Task: estimate the rev-vdW-DF2 result for the band of the bend of OH bonded to Hf and Si (one mode per cell) at the reacting site before the step O-HfCl3* + tBuOH → O-HfCl2(OtBu)* + HCl (earlier: HfCl4 binds at O-H and loses Cl as HCl) on α-cristobalite SiO$_2$(101) surface with 4.9 single silanol groups per nm² (in-plane cell area of 1.6 nm²) (remark: not checked against measurements).
Answer: infrared intensity I$_⊥$ (per cell, field perpendicular to the surface plane) 88 km/mol